gaseous AlF3(PMe3), name: trifluoro(trimethylphosphine)aluminium by ωB97M-V//ωB97X-D3(BJ) => phosphorus 3p content of the orbital vacated by vertical electron removal 46 %, fluorine 2p content of the orbital vacated by vertical electron removal 19 %, carbon 2p content of the orbital vacated by vertical electron removal 11 %, hydrogen 1s content of the orbital vacated by vertical electron removal 9 %, phosphorus 3s content of the orbital vacated by vertical electron removal 5 %, √⟨r²⟩ of the orbital emptied upon vertical ionization 2.0 Å
reaction Ti(CH3CH(CH2)CH3)CpCl2* → Ti(CH3C(CH2)CH3)CpCl2* + H* on Al-terminated γ-TiAl(110) by harmonic transition-state theory on r²SCAN+rVV10//rev-vdW-DF2 (remark: the same calculation in rev-vdW-DF2 missed its lab check on barriers; the energy of spin polarization is rev-vdW-DF2's; the barrier may be too low, as DFT didn't follow the whole path; the barrier may be far too high, as the path may not begin at the reactant's lowest pose; the slab's lower magnetic state isn't used) => log10 of the rate constant of the forward reaction in s⁻¹ at 200 °C 2.5, log10 of the rate constant of the forward reaction in s⁻¹ at 300 °C 4.3, log10 of the rate constant of the forward reaction in s⁻¹ at 400 °C 5.6, log10 of the reverse rate constant in s⁻¹ at 300 °C, per site at unit coverages 5.4
ZrO₂(1̄11) (monoclinic, clean surface), Cl atom (bonded to 2 Zr of the surface) of the adsorbed product of the step MoO2Cl2 → MoO2Cl* + Cl*, surface coverage 0.75 nm⁻² by r²SCAN+rVV10 (remark: the product may have lower forms) => minimum Cl–Zr bond distance to the substrate 2.59 Å, longest Cl–Zr bond length to the surface 2.98 Å, height above the topmost non-hydrogen atom of the adsorbate-free surface 0.9 Å
AlN(101̄0) fully covered with Al–NH₂ and N–H groups (one adsorbate per top-layer Al or N), band of the rock of CH3 bonded to Si (the highest in wavenumber of 3 such; 3 modes per cell) at the reacting site after the step N-H* + SiMe3(NMe2) → N-SiMe3* + HNMe2, slab model with a cell area of 0.9 nm² by r²SCAN+rVV10 (remark: the product may have lower forms) => ω_harm (lowest mode of the band) 831 cm-1, ω_harm (highest mode of the band) 846 cm-1, harmonic vibrational frequency for an electric field normal to the surface 843 cm-1, harmonic frequency for in-plane polarization 838 cm-1
near-interface regular oxygen atom, a-HfO₂ on a-InGaZn₄O₇, 0.2 Å into the amorphous HfO2 from interface 1, total charge +1, reaction: O-H → H on another O, sought towards the channel's middle by HISS + transition-state theory with a kT/h prefactor (remark: one path at one site in one model; not checked against measurements) => log10(kf/s⁻¹) with zero-point energy correction at 125 °C 8.0, log10(kf/s⁻¹) with zero-point energy correction at 400 °C 10.2, log10 of the ZPE-corrected reverse rate constant in s⁻¹ at 125 °C 9.3, log10 of the ZPE-corrected reverse rate constant in s⁻¹ at 400 °C 11.0
MoH2Cp2 adsorbed on Mo/N-terminated β-Mo2N(001) by rev-vdW-DF2 (remark: this method missed its lab check on binding energies) => free energy of adsorption with harmonic vibrational contributions at 200 °C and 10 Pa -2.58 eV, free energy of adsorption with harmonic vibrational contributions at 300 °C and 10 Pa -2.28 eV, free energy of adsorption with harmonic vibrational contributions at 400 °C and 10 Pa -1.99 eV
4H-SiC [P63mc], Cl on C's site next to interstitial O, 4H polytype, charge 0, spin 1/2, on the quasi-cubic site of C, about Cs symmetry, nucleus: C with 4 Si at 1.87 to 1.89 Å, 4.34 Å from the atom with the most spin, mean of 2 alike by r²SCAN on HSE06 geometries (remark: in a test radical the isotropic part was over 25% off the all-electron value) => isotropic ¹³C hyperfine coupling constant 32.0 MHz, dipolar part of the ¹³C hyperfine interaction, (A∥ − A_iso)/2 1.06 MHz
amorphous 1:3:6 indium-gallium-zinc oxide, Ga atom (bonded to 4 O at 1.76 to 1.96 Å), pristine, quenched model 1 by LAK on r²SCAN geometries (remark: such values missed their lab check; a learned potential made the glass) => ⁷¹Ga quadrupole coupling constant (C_Q) -33.2 MHz
single gas-phase pair of neutral P and Sr atoms, lowest electronic state found, relative to the separated-atom limit by scalar-relativistic Hartree-Fock (remark: not checked against measurements) => interatomic potential at 1.1 Å 83.96 eV, interatomic potential at 1.2 Å 56.22 eV, interatomic potential at 1.3 Å 37.96 eV, interatomic potential at 1.4 Å 26.04 eV, interatomic potential at 1.5 Å 18.23 eV, interatomic potential at 1.6 Å 13.05 eV
H:Si₀.₅Ge₀.₅(100)-2×1 (two H per dimer, one on each atom), reaction Si-H* + GaMe3 → Si-GaMe2* + CH4 (ligand exchange on a hydrogen-ended surface), 1.22 nm² simulation cell by ωB97M-V//r²SCAN+rVV10 (remark: not checked against measurements; one random arrangement of the alloy) => adsorption energy prior to reaction, negative for binding -0.53 eV, net reaction energy including product desorption, from separated reactants to separated products -0.88 eV, ΔE_rxn from the separated reactants to the adsorbed products, prior to desorption -1.09 eV, desorption energy of the gaseous product 0.21 eV
single gas-phase pair of neutral N and Zr atoms, lowest electronic state found, classical scattering, repulsive part of the potential, Zr projectile on a stationary N target, lab-frame energy by scalar-relativistic r²SCAN (remark: not checked against measurements) => −(1/N)(dE/dx)_n at E = 751 eV 433 eV Å², −(1/N)(dE/dx)_n at E = 2254 eV 795 eV Å², −(1/N)(dE/dx)_n at E = 7513 eV 1260 eV Å², −(1/N)(dE/dx)_n at E = 22538 eV 1670 eV Å²
bare TiN(100), reaction [CH3O]* + Ru(PhEt)(Et-chd) → [CH3O]Ru(PhEt)* + Et-chd (Ru(PhEt)(Et-chd) = (1-ethyl-1,4-cyclohexadiene)(ethylbenzene)ruthenium) at a full inhibitor layer of trimethoxy(propyl)silane (bound by Si(nPr)(OMe)3 → SiC5H13O2* + CH3O*; 1.7 per nm²), 1.78 nm² cell, gas at 10 Pa by transition-state theory on optB88-vdW//r²SCAN+rVV10 (remark: not checked against measurements; a spectator ligand has slipped on or left its metal; from a constrained structure, not a true saddle; with estimated vibrations) => log10 of the reverse rate constant in s⁻¹ at 250 °C -5.3, decadic logarithm of the reaction probability per incident molecule at 250 °C -20.6
amorphous Al₂O₃ with 7.2 F atoms/nm², surface Al atom (bonded to F and 4 O, and to Cl of the adsorbate; 1.8 Å below the adsorbate-free surface's top heavy atom) beside intact adsorbed SiMe3Cl, surface coverage 0.90 nm⁻² by HSE06 ΔSCF on r²SCAN+rVV10 geometries (remark: its lab check passed, but had no case like this; one small patch, and a learned potential made the glass; the surface is metastable, as it has a lower form; its calibration, in a metal, may not carry over) => Al 2p3/2 core-electron binding energy (CEBE) from the adsorbate-free substrate's vacuum level on a scale anchored to one measured line 81.87 eV
reaction 1/2 [RuF5]2(g) + 5 Al(CH3)3(g) → Ru(s) + 5 Al(CH3)2F(g) + 5 CH3(g) by ωB97M(2) with measured sublimation enthalpies (remark: the same calculation in ωB97M-V missed its lab check) => heat of reaction at 298 K (ΔH) -2.98 eV
(101) surface of α-cristobalite SiO₂ with 4.9 Q³ silanols/nm², band of the bend of OH bonded to Hf and Si (the lower in wavenumber of 2 such; one mode per cell) at the reacting site before the step Hf-O-H* + HfCl4 → Hf-O-HfCl3* + HCl (earlier: HfCl4 binds at O-H and loses Cl as HCl, then H2O replaces the grafted group's Cl with OH, releasing HCl (three times)), slab model with a cell area of 1.6 nm² by DFT (PBEsol) (remark: not checked against measurements; less sure, as it couples to atoms that were held; rough, from few k-points) => sum of the two in-plane components of the infrared intensity per cell 140 km/mol
isolated slab with 6 metal-atom layers built from bulk P42/nmc HfO₂ in the (110) orientation, planes indexed using lattice constants 3.6, 3.6, 5.2 Å, after adsorption of 1 NH₃ on each face of the 26 Å² cell by r²SCAN on r²SCAN+rVV10 geometries (remark: not checked against measurements; the film left that phase as it relaxed, and what it became depends on the search) => surface excess energy per unit area relative to the parent crystal and gaseous NH₃ at 0 K, averaged over both sides 0.406 J m-2, relative energy ΔE taking the bulk m-phase (P21/c) and isolated NH₃ at 0 K as zero 257.3 meV per cation
GeAsSe [Pnna], S on Se's site by r²SCAN+rVV10 (remark: this charge state isn't settled) => distance between S and its nearest neighbor Ge in the -2 charge state 2.25 Å, S dopant offset from the lattice site at q = -2 0.23 Å
B-doped wurtzite Al₀.₇₅Sc₀.₂₅N with B on 8.33% of cation sites, (0001) film, in-plane biaxial strain +1%, a single quasi-random Al₃₂Sc₁₂B₄N₄₈ configuration by r²SCAN+rVV10 => average Born effective charge of Al perpendicular to the c axis 2.62 e, mean BEC of Al along c 2.78 e, average Born effective charge of B perpendicular to the c axis 2.17 e, mean BEC of B along c 2.65 e, average Born effective charge of Sc perpendicular to the c axis 3.03 e, mean BEC of Sc along c 3.28 e
bare Mo(110) surface, C atom (bonded to H, N and 2 C; one of 2 alike) of intact adsorbed SiH3(NiPr2), surface coverage 0.89 nm⁻² by r²SCAN+rVV10 (remark: at best metastable, as a reacted form is lower) => d_C-H 1.10 Å, d_C-N 1.51 Å, smallest bond length d(C–C) 1.52 Å, maximum bond distance r_max(C–C) 1.53 Å, height above the topmost non-hydrogen atom of the adsorbate-free surface 3.1 Å
lone Mo ad-atom on Ag(111) by RPBE (remark: the same calculation in r2SCAN+rVV10 missed its lab check on barriers) => Ea for hopping along the fast-diffusion direction 0.027 eV
intermetallic Pd₃Bi [Pmma], r2SCAN-optimized geometry, lattice parameters a > b > c by DFT (PBEsol) => a-axis ρ₀λ figure of merit in the constant-mean-free-path approximation 21.8 ×10⁻¹⁶ Ω m², product of bulk resistivity and electron mean free path for current along b, with constant mean free path 28.0 ×10⁻¹⁶ Ω m², ρ₀λ product along c (constant mean free path approximation) 14.9 ×10⁻¹⁶ Ω m², ρλ (constant λ, from direction-averaged σ) 20.2 ×10⁻¹⁶ Ω m²
complexation reaction [Cu(H₂O)₄]⁺ + CO₃²⁻ → [Cu(CO₃)(H₂O)₂]⁻ + 2 H₂O in water, ligand, in any protonation state: carbonate by ωB97M-V/SMD//B3LYP-D4 with no outer waters (remark: this method missed its lab check; the method's mean absolute error on like measurements is 8.1 log units) => log stability constant (log₁₀ K) at 25 °C 12.4, standard-state reaction Gibbs free energy (25 °C) -70.8 kJ mol⁻¹
ZrO₂:Al (18.8 cat%) in the monoclinic P21/c phase with compensating V_O on 4.69% of sites, fully relaxed Zr₂₆Al₆O₆₁ supercell, one special quasi-random structure by DFT (r2SCAN) (remark: not checked against measurements) => ⟨ε∞⟩ 4.52
amorphous-phase InGaZnO₄, O atom (neighbours Ga at 1.88 Å (which has 4 O), Zn at 1.99 Å (4 O), Zn at 2.11 Å (4 O), In at 2.26 Å (5 O); 1.75 Å from the defect) at an O vacancy (charge +2; the missing O was bonded to 1 In and 2 Zn; nearest metals In at 2.2 Å, Zn at 2.4 Å, Zn at 2.5 Å, Ga at 2.7 Å and Ga at 2.8 Å) by LAK ΔSCF on r²SCAN geometries (remark: not checked against measurements; a learned potential made the glass; without the cell's charged background, about 0.2 eV higher per unit of positive charge) => O 1s BE shift vs. mean O BE of the defect-free film 0.79 eV
non-crystalline Si₃N₄ with 4.3 surface NH₂ and 4.3 surface NH per square nanometer, tricarbonyl(2,3-dimethylbutadiene)ruthenium adsorbed on a full inhibitor layer of butanal (bound by butanal → C4H8O*; 0.9 per nm²), 1.16 nm² periodic slab model by transition-state theory on HSE06-D3(BJ)//r²SCAN+rVV10 (remark: not checked against measurements; one patch of a glass that a learned potential made; the slab has a lower form; with estimated vibrations) => activation energy of non-dissociative desorption at 250 °C (Arrhenius) 0.75 eV, log10 of the rate coefficient for molecular desorption in s⁻¹ at 150 °C 9.4, log10 of the rate coefficient for molecular desorption in s⁻¹ at 250 °C 11.2, log10 of the rate coefficient for molecular desorption in s⁻¹ at 350 °C 12.3
splitting of a free C₂F₅I molecule into neutral CF₃CFI and F fragments, parent molecule: pentafluoroiodoethane by r²SCAN-D4//ωB97X-D3(BJ) (remark: not checked against measurements) => bond dissociation energy at 0 K 4.73 eV
surface reaction CH₃NH₂_ads → CH₃NH_ads + H_ads on IrAl(110), Al/Ir termination by RPBE//rev-vdW-DF2 (remark: not checked against measurements) => reaction energy with each species adsorbed separately 0.03 eV
gaseous GeMe3(OtBu), name: (tert-butoxy)trimethylgermane by r²SCAN-D4//ωB97X-D3(BJ) (remark: not checked against measurements) => vertical ionisation energy (VIE) 8.59 eV, adiabatic ionisation energy 8.28 eV
amorphous In-Zn-O with In:Zn = 1:2, In atom (bonded to 4 O at 2.03 to 2.10 Å), pristine, quenched model 2 by LAK on r²SCAN geometries (remark: such values missed their lab check, which had only other elements; a learned potential made the glass) => quadrupole coupling constant C_Q of ¹¹⁵In -197 MHz
aqueous [B(OH)3-OH]⁻, initial state, bond at the dash not yet attacked by ωB97M-V/SMD//B3LYP-D4 => WBI(B–O_leaving) 0.77, central B atomic charge (IAO) 0.91 e, intrinsic atomic orbital (IAO) charge of the departing oxygen -0.86 e, orbital energy of the HOMO -10.080 eV, LUMO eigenvalue (state may have diffuse character) 0.796 eV
the reaction CH3C(C)CH* → CH3CCH* + C* on Al/Sc-terminated Al3Sc(111) by harmonic transition-state theory on rev-vdW-DF2 (remark: this method missed its lab check on barriers; an adsorbed atom has sunk below the surface) => log10 of the reverse rate constant in s⁻¹ at 300 °C, per site at unit coverages -0.1
an isolated pair of neutral Kr and Hf atoms, lowest electronic state found, head-on collision, by centre-of-mass energy by scalar-relativistic r²SCAN (remark: not checked against measurements; lacks spin-orbit coupling, which matters here) => minimum internuclear distance at a collision energy of 1 eV 2.450 Å, minimum internuclear distance at a collision energy of 3 eV 2.125 Å, minimum internuclear distance at a collision energy of 10 eV 1.798 Å, minimum internuclear distance at a collision energy of 30 eV 1.499 Å, minimum internuclear distance at a collision energy of 100 eV 1.187 Å